DFT results

polar orthorhombic (Pca21) Hf0.5Zr0.5O2 with Yb on 12.5% of the cation sites and compensating vacancies on 3.12% of the O sites, stress-free, one quasi-random Hf14Zr14Yb4O62 cell, single domain, axis 1 the long one and 3 along the polarization as counted from fluorite
functional: HSE
remark: not checked against measurements
stiffness matrix element C44: 75 GPa
stiffness matrix element C55: 58 GPa
stiffness matrix element C66: 97 GPa

polar orthorhombic (Pca21) ZrO2 with Sb on 12.5% of the cation sites and compensating vacancies on 3.12% of the O sites, stress-free, one quasi-random Zr28Sb4O62 cell, single domain, axis 1 the long one and 3 along the polarization as counted from fluorite
functional: r2SCAN+rVV10
remark: not checked against measurements
stiffness matrix element C44: 75 GPa
stiffness matrix element C55: 48 GPa
stiffness matrix element C66: 93 GPa

polar orthorhombic (Pca21) ZrO2 with Gd on 6.25% of the cation sites and compensating vacancies on 1.56% of the O sites, (001) film at -3% biaxial strain, one quasi-random Zr30Gd2O63 cell, single domain, axis 1 the long one and 3 along the polarization as counted from fluorite
functional: r²SCAN
remark: not checked against measurements
stiffness matrix element C44: 69 GPa
stiffness matrix element C55: 82 GPa
stiffness matrix element C66: 127 GPa

ZrO2:(Al,F) in the polar Pca2₁ phase, 3.12% cation-site Al and 1.56% anion-site F, no applied stress, random alloy modelled by one Zr31AlO63F SQS, single-domain, axis convention: 1 the longest axis, 3 parallel to P on the fluorite-referenced branch
functional: r2SCAN+rVV10
remark: not checked against measurements
stiffness matrix element C44: 85 GPa
stiffness matrix element C55: 83 GPa
stiffness matrix element C66: 118 GPa

polar orthorhombic (Pca21) Hf0.5Zr0.5O2 with Ce on 18.8% of the cation sites, stress-free, one quasi-random Hf13Zr13Ce6O64 cell, single domain, axis 1 the long one and 3 along the polarization as counted from fluorite
functional: r2SCAN+rVV10
remark: not checked against measurements
stiffness matrix element C44: 81 GPa
stiffness matrix element C55: 76 GPa
stiffness matrix element C66: 108 GPa

polar orthorhombic (space group No. 29) ZrO2 co-substituted with Gd (3.12% of cation sites) and Ga (3.12% of cation sites) plus compensating O-site vacancies (1.56% of O sites), no applied stress, random alloy modelled by one Zr30GdGaO63 SQS, single-domain, axis convention: 1 the longest axis, 3 parallel to P on the fluorite-referenced branch
functional: r²SCAN
remark: not checked against measurements
stiffness matrix element C44: 73 GPa
stiffness matrix element C55: 66 GPa
stiffness matrix element C66: 104 GPa

Pca21-phase ZrO2 with Si on 6.25% of cation sites, the Si dopants taking adjacent cation planes normal to the polar phase's c axis in succession, zero stress, Zr30Si2O64 supercell, single domain, axis 1 ∥ long axis, axis 3 ∥ P (fluorite reference)
functional: HSE
remark: not checked against measurements
stiffness matrix element C44: 75 GPa
stiffness matrix element C55: 40 GPa
stiffness matrix element C66: 91 GPa

polar orthorhombic HfO2 (space group 29) with cation-site Pr at 6.25% and compensating O vacancies on 1.56% of the O sublattice, no applied stress, random alloy modelled by one Hf30Pr2O63 SQS, single-domain, axis convention: 1 the longest axis, 3 parallel to P on the fluorite-referenced branch
functional: HSE
remark: not checked against measurements
stiffness matrix element C44: 92 GPa
stiffness matrix element C55: 76 GPa
stiffness matrix element C66: 115 GPa

polar orthorhombic ZrO2 (space group 29) with cation-site Zn at 3.12% and compensating O vacancies on 1.56% of the O sublattice, (111)-oriented film, ε = 0% (biaxial), one Zr31ZnO63 special quasirandom structure, monodomain, x1 along the long cell axis, x3 along P referenced to fluorite
functional: r2SCAN+rVV10
remark: not checked against measurements
stiffness matrix element C44: 80 GPa
stiffness matrix element C55: 79 GPa
stiffness matrix element C66: 113 GPa

polar orthorhombic HfO2 (space group 29) with cation-site Y at 6.25% and compensating O vacancies on 1.56% of the O sublattice, no applied stress, random alloy modelled by one Hf30Y2O63 SQS, single-domain, axis convention: 1 the longest axis, 3 parallel to P on the fluorite-referenced branch
functional: LDA
remark: not checked against measurements
stiffness matrix element C44: 90 GPa
stiffness matrix element C55: 89 GPa
stiffness matrix element C66: 127 GPa

Pca2₁ ZrO2 with 6.25% Ti on the cation sites, (111)-oriented film, ε = +1% (biaxial), one Zr30Ti2O64 special quasirandom structure, monodomain, x1 along the long cell axis, x3 along P referenced to fluorite
functional: GGA-PBEsol
remark: not checked against measurements
stiffness matrix element C44: 75 GPa
stiffness matrix element C55: 62 GPa
stiffness matrix element C66: 105 GPa

Pca2₁ Hf0.5Zr0.5O2 with 6.25% Sn on the cation sites, no applied stress, random alloy modelled by one Hf15Zr15Sn2O64 SQS, single-domain, axis convention: 1 the longest axis, 3 parallel to P on the fluorite-referenced branch
functional: r2SCAN+rVV10
remark: not checked against measurements
stiffness matrix element C44: 93 GPa
stiffness matrix element C55: 88 GPa
stiffness matrix element C66: 131 GPa

polar orthorhombic (Pca21) ZrO2 with S on 6.25% of the anion sites, stress-free, Zr32O60S4 cell, single domain, axis 1 the long one and 3 along the polarization as counted from fluorite
functional: r²SCAN
remark: not checked against measurements
stiffness matrix element C44: 52 GPa
stiffness matrix element C55: 82 GPa
stiffness matrix element C66: 111 GPa

polar orthorhombic (Pca21) Hf0.5Zr0.5O2 with Be on 3.12% of the cation sites and compensating vacancies on 1.56% of the O sites, stress-free, one quasi-random Zr16Hf15BeO63 cell, single domain, axis 1 the long one and 3 along the polarization as counted from fluorite
functional: HSE
remark: not checked against measurements
stiffness matrix element C44: 88 GPa
stiffness matrix element C55: 76 GPa
stiffness matrix element C66: 113 GPa

polar orthorhombic (space group No. 29) Hf0.5Zr0.5O2 co-substituted with La (12.5% of cation sites) and Si (6.25% of cation sites) plus compensating O-site vacancies (3.12% of O sites), no applied stress, random alloy modelled by one Hf13Zr13La4Si2O62 SQS, single-domain, axis convention: 1 the longest axis, 3 parallel to P on the fluorite-referenced branch
functional: GGA-PBEsol
remark: not checked against measurements
stiffness matrix element C44: 54 GPa
stiffness matrix element C55: 43 GPa
stiffness matrix element C66: 50 GPa

polar orthorhombic (Pca21) HfO2 with La on 6.25% of the cation sites, Sc on 6.25% of the cation sites and compensating vacancies on 3.12% of the O sites, stress-free, one quasi-random Hf28La2Sc2O62 cell, single domain, axis 1 the long one and 3 along the polarization as counted from fluorite
functional: LDA
remark: not checked against measurements
stiffness matrix element C44: 86 GPa
stiffness matrix element C55: 81 GPa
stiffness matrix element C66: 112 GPa

polar orthorhombic ZrO2 (space group 29) with cation-site Mg at 3.12% and compensating O vacancies on 1.56% of the O sublattice, (111)-oriented film, ε = +3% (biaxial), one Zr31MgO63 special quasirandom structure, monodomain, x1 along the long cell axis, x3 along P referenced to fluorite
functional: LDA
remark: not checked against measurements; the polar phase is strongly distorted
stiffness matrix element C44: 58 GPa
stiffness matrix element C55: 43 GPa
stiffness matrix element C66: 44 GPa

Pca2₁ Hf0.5Zr0.5O2 with 6.25% Ti on the cation sites, (111)-oriented film, ε = 0% (biaxial), one Hf15Zr15Ti2O64 special quasirandom structure, monodomain, x1 along the long cell axis, x3 along P referenced to fluorite
functional: LDA
remark: not checked against measurements
stiffness matrix element C44: 89 GPa
stiffness matrix element C55: 93 GPa
stiffness matrix element C66: 135 GPa

polar orthorhombic ZrO2 (space group 29) with cation-site Mn at 9.38% and compensating O vacancies on 4.69% of the O sublattice, no applied stress, random alloy modelled by one Zr29Mn3O61 SQS, single-domain, axis convention: 1 the longest axis, 3 parallel to P on the fluorite-referenced branch
functional: r2SCAN+rVV10
remark: not checked against measurements; a more distorted form of the stress-free polar phase is lower
stiffness matrix element C44: 62 GPa
stiffness matrix element C55: 68 GPa
stiffness matrix element C66: 83 GPa

polar orthorhombic HfO2 (space group 29) with cation-site La at 6.25% and compensating O vacancies on 1.56% of the O sublattice, (111)-oriented film, ε = +2% (biaxial), one Hf30La2O63 special quasirandom structure, monodomain, x1 along the long cell axis, x3 along P referenced to fluorite
functional: GGA-PBEsol
remark: not checked against measurements
stiffness matrix element C44: 76 GPa
stiffness matrix element C55: 55 GPa
stiffness matrix element C66: 94 GPa

polar orthorhombic (Pca21) Hf0.5Zr0.5O2 with Y on 6.25% of the cation sites and compensating vacancies on 1.56% of the O sites, (001) film at +3% biaxial strain, one quasi-random Hf15Zr15Y2O63 cell, single domain, axis 1 the long one and 3 along the polarization as counted from fluorite
functional: GGA-PBEsol
remark: not checked against measurements
stiffness matrix element C44: 72 GPa
stiffness matrix element C55: 41 GPa
stiffness matrix element C66: 77 GPa

polar orthorhombic ZrO2 (space group 29) with cation-site Sc at 6.25% and compensating O vacancies on 1.56% of the O sublattice, (001)-oriented film, ε = -2% (biaxial), one Zr30Sc2O63 special quasirandom structure, monodomain, x1 along the long cell axis, x3 along P referenced to fluorite
functional: LDA
remark: not checked against measurements
stiffness matrix element C44: 79 GPa
stiffness matrix element C55: 93 GPa
stiffness matrix element C66: 132 GPa

O-deficient orthorhombic Pca2_1 HfO2 with uncompensated vacancies on 1.56% of the O sites, monodomain (001) film under +2% biaxial epitaxial strain, Hf32O63 cell, long axis along 1, polarization (relative to fluorite) along 3
functional: LDA
remark: not checked against measurements
stiffness matrix element C44: 92 GPa
stiffness matrix element C55: 89 GPa
stiffness matrix element C66: 125 GPa

cation-codoped polar orthorhombic ZrO2 containing Al (12.5% of cation sites) and Ta (12.5% of cation sites), no applied stress, random alloy modelled by one Zr24Al4Ta4O64 SQS, single-domain, axis convention: 1 the longest axis, 3 parallel to P on the fluorite-referenced branch
functional: GGA-PBEsol
remark: not checked against measurements
stiffness matrix element C44: 67 GPa
stiffness matrix element C55: 48 GPa
stiffness matrix element C66: 88 GPa

Pca2₁ HfO2 with 3.12% Ti on the cation sites, no applied stress, random alloy modelled by one Hf31TiO64 SQS, single-domain, axis convention: 1 the longest axis, 3 parallel to P on the fluorite-referenced branch
functional: LDA
remark: not checked against measurements
stiffness matrix element C44: 95 GPa
stiffness matrix element C55: 100 GPa
stiffness matrix element C66: 143 GPa

cation-codoped polar orthorhombic Hf0.5Zr0.5O2 containing La (6.25% of cation sites) and Ta (6.25% of cation sites), (001)-oriented film, ε = 0% (biaxial), one Hf14Zr14La2Ta2O64 special quasirandom structure, monodomain, x1 along the long cell axis, x3 along P referenced to fluorite
functional: r2SCAN+rVV10
remark: not checked against measurements
stiffness matrix element C44: 87 GPa
stiffness matrix element C55: 84 GPa
stiffness matrix element C66: 122 GPa

HfO2, polar orthorhombic phase (Pca21), (001) film, equibiaxial strain 0%, single domain, long axis labelled 1, polarization axis labelled 3 with its sense taken from the fluorite parent
functional: GGA-PBEsol
remark: not checked against measurements
stiffness matrix element C44: 92 GPa
stiffness matrix element C55: 93 GPa
stiffness matrix element C66: 135 GPa

polar orthorhombic HfO2 (space group 29) with cation-site Al at 18.8% and compensating O vacancies on 4.69% of the O sublattice, no applied stress, random alloy modelled by one Hf26Al6O61 SQS, single-domain, axis convention: 1 the longest axis, 3 parallel to P on the fluorite-referenced branch
functional: GGA-PBEsol
remark: not checked against measurements; the polar phase is strongly distorted
stiffness matrix element C44: 56 GPa
stiffness matrix element C55: 18 GPa
stiffness matrix element C66: 80 GPa

polar orthorhombic ZrO2 (space group 29) with cation-site Ba at 3.12% and compensating O vacancies on 1.56% of the O sublattice, (111)-oriented film, ε = 0% (biaxial), one Zr31BaO63 special quasirandom structure, monodomain, x1 along the long cell axis, x3 along P referenced to fluorite
functional: LDA
remark: not checked against measurements
stiffness matrix element C44: 84 GPa
stiffness matrix element C55: 87 GPa
stiffness matrix element C66: 117 GPa

polar orthorhombic Hf0.5Zr0.5O2 (space group 29) with cation-site Ba at 3.12% and compensating O vacancies on 1.56% of the O sublattice, (111)-oriented film, ε = -1% (biaxial), one Zr16Hf15BaO63 special quasirandom structure, monodomain, x1 along the long cell axis, x3 along P referenced to fluorite
functional: r²SCAN
remark: not checked against measurements
stiffness matrix element C44: 90 GPa
stiffness matrix element C55: 87 GPa
stiffness matrix element C66: 120 GPa

polar orthorhombic (space group No. 29) ZrO2 co-substituted with La (6.25% of cation sites) and Gd (6.25% of cation sites) plus compensating O-site vacancies (3.12% of O sites), no applied stress, random alloy modelled by one Zr28La2Gd2O62 SQS, single-domain, axis convention: 1 the longest axis, 3 parallel to P on the fluorite-referenced branch
functional: GGA-PBEsol
remark: not checked against measurements; the polar phase is strongly distorted
stiffness matrix element C44: 52 GPa
stiffness matrix element C55: 47 GPa
stiffness matrix element C66: 68 GPa

polar orthorhombic (Pca21) ZrO2 with Gd on 6.25% of the cation sites and Nb on 6.25% of the cation sites, stress-free, one quasi-random Zr28Gd2Nb2O64 cell, single domain, axis 1 the long one and 3 along the polarization as counted from fluorite
functional: LDA
remark: not checked against measurements
stiffness matrix element C44: 83 GPa
stiffness matrix element C55: 89 GPa
stiffness matrix element C66: 125 GPa